First-principles data

bare (-111)-oriented monoclinic HfO2 surface, ordered monolayer of the carboxylic acid C19H38O2 (R-COOH → RCOO* + H*, R = octadecyl, H* on a surface anion), 4.58 molecules per nm², 2 per cell | r²SCAN+rVV10 on rev-vdW-DF2 geometries (remark: not checked against measurements) | energy of reaction per attached molecule starting from the unfunctionalised substrate and the gas (negative if downhill): -3.76 eV
unmodified copper (111), ordered monolayer of the phosphonic acid C11H25O3P (R-PO(OH)2 → RPO3H* + ½ H2, R = undecyl), 3.64 molecules per nm², 1 per cell | BEEF-vdW on rev-vdW-DF2 geometries (remark: not checked against measurements) | energy of reaction per attached molecule starting from the unfunctionalised substrate and the gas (negative if downhill): -1.42 eV | bare-surface work function Φ_0: 4.99 eV
unmodified tungsten (110), ordered monolayer of the carboxylic acid C7H6O2 (R-COOH → RCOO* + ½ H2, R = phenyl), 4.72 molecules per nm², 2 per cell | BEEF-vdW on rev-vdW-DF2 geometries (remark: not checked against measurements) | energy of reaction per attached molecule starting from the unfunctionalised substrate and the gas (negative if downhill): -2.11 eV | bare-surface work function Φ_0: 5.05 eV
unmodified molybdenum (110), ordered monolayer of the phosphonic acid C12H24F3O3P (R-PO(OH)2 → RPO3H* + ½ H2, R = 12,12,12-trifluorododecyl), 3.58 molecules per nm², 1 per cell | r²SCAN+rVV10 on rev-vdW-DF2 geometries (remark: not checked against measurements) | energy of reaction per attached molecule starting from the unfunctionalised substrate and the gas (negative if downhill): -3.89 eV | bare-surface work function Φ_0: 4.76 eV